{"formula": "CrSe2", "sg": "P-3m1, no. 164", "xc": "r²SCAN+rVV10", "largest atomic moment [μB]": 2.65, "magnetisation [T]": 0.44, "size of the spin polarisation at Fermi level [%]": 53, "lead of parallel spins over the best other order [meV per magnetic atom]": 10}
{"formula": "Pd12Mn3Nb", "sg": "P4/mmm, no. 123", "xc": "r2SCAN", "largest atomic moment [μB]": 4.22, "magnetisation [T]": 0.00, "size of the spin polarisation at Fermi level [%]": 0.00, "lead of parallel spins over the best other order [meV per magnetic atom]": -34}
{"formula": "Al4Fe3Mn", "sg": "Im-3m, no. 229", "xc": "PBEsol", "remark": "the magnetic order is undecided", "largest atomic moment [μB]": 2.12, "magnetisation [T]": 0.00, "size of the spin polarisation at Fermi level [%]": 0.00, "lead of parallel spins over the best other order [meV per magnetic atom]": -3}
{"formula": "V7PtCa12O32", "sg": "P1, no. 1", "xc": "r2SCAN", "remark": "the magnetic order is undecided", "largest atomic moment [μB]": 0.28, "magnetisation [T]": 0.02, "lead of parallel spins over the best other order [meV per magnetic atom]": 0.0}
{"formula": "Co6FeSi3", "sg": "P21/m, no. 11", "xc": "r2SCAN", "largest atomic moment [μB]": 3.14, "magnetisation [T]": 1.10, "size of the spin polarisation at Fermi level [%]": 49, "lead of parallel spins over the best other order [meV per magnetic atom]": 38}
{"formula": "Bi16MnMg7Ca16", "sg": "P1, no. 1", "xc": "r²SCAN+rVV10", "remark": "the magnetic order is undecided", "largest atomic moment [μB]": 4.34, "magnetisation [T]": 0.00, "lead of parallel spins over the best other order [meV per magnetic atom]": -1}
{"formula": "Cu8Ga7IrO16", "sg": "P1", "xc": "r2SCAN", "remark": "the magnetic order is undecided", "largest atomic moment [μB]": 0.36, "magnetisation [T]": 0.06, "lead of parallel spins over the best other order [meV per magnetic atom]": 0.0}
{"formula": "Mg2Y13", "sg": "P-1, no. 2", "xc": "r2SCAN", "largest atomic moment [μB]": 0.37, "magnetisation [T]": 0.00, "size of the spin polarisation at Fermi level [%]": 0.00, "lead of parallel spins over the best other order [meV per magnetic atom]": -17}